{"formula": "CrTiN₂", "sg": "P3̄m1, trigonal", "case": "Mn substituting for Cr (site 1 of 2), 1 in every 12 substituted", "xc": "PBEsol", "remark": "not the ground state", "substitution energy [eV]": 0.32}